First-principles data

Compound, Space group, Case, Method, Remark, Result
InB7P8, Pmm2, -, DFT (LDA), doubtful: it includes the strain energy of another functional's geometry, heat of formation 0.20 eV atom⁻¹
Na3As-type Na3Sb, -, -, RPBE, without LO-TO splitting, highest Γ-point phonon frequency 194 1/cm
CdZnSeTe, P3m1, -, Stillinger-Weber (force field), without LO-TO splitting, highest Γ-point phonon frequency 297 1/cm
Ba2TiPbO6, P4mm, -, DFT-PBEsol, -, static relative permittivity 34.2
Li6CS, P-6m2, -, PET-OMat-S (machine-learned potential), -, minimum optical phonon frequency ω_min at the Γ point (imaginary modes negative) 119.6 1/cm
NbMoSe4, P-6m2, -, GFN1-xTB (tight binding), doubtful: it relaxed to a cell whose proportions differ from the given one's by over 8%, N(E) within ~0.2 eV of EF 0.810 states/eV per atom
RbLaSn2S6, P4/mmm, on the lattice of RbLaTi2S6, DFT-PBEsol, -, computed band gap Eg 0.00 eV
RbAu2Br3, Cmcm, -, PET-OMAD-S (machine-learned potential), without LO-TO splitting, highest Γ-point phonon frequency 208 1/cm
HfTiS4, P-3m1, +1% biaxial strain in the (0001) plane, DFT (LDA), -, energy relative to the unstrained structure 1.753 meV/atom; direction-averaged in-plane stress σip (positive for tension) 1.757 GPa
TiO2-II, Pbcn, +0.8% uniaxial strain along [001], Buckingham (force field), -, "energy relative to the unstrained structure 0.544 meV/atom; uniaxial stress (+ tensile, − compressive) 2.170 GPa"
Pb2HfSnO6, Pmm2, -, vdW-DF-cx, -, electron effective mass 0.42 m_e
GaAl2BN4, Aem2, -, MS2, doubtful: it includes the strain energy of another functional's geometry, energy relative to the I-4 ordering 2.260 meV/atom
Hf2Zr2CN3, R3m, +3% uniaxial strain along [0001], WC, -, N(E) within ~0.2 eV of EF 0.275 states/eV per atom
Pt2Al9, P21/c, -, PET-OMat-S (machine-learned potential), -, bulk modulus 110 GPa
SnPbS2, P4/nmm, -, PET-OMAD-S (machine-learned potential), without LO-TO splitting, highest Γ-point phonon frequency 202 1/cm
CdMnS2, R-3m, on the lattice of CdMnSe2, DFT-PBE, -, largest local magnetic moment (spin contribution) 4.374 Bohr magnetons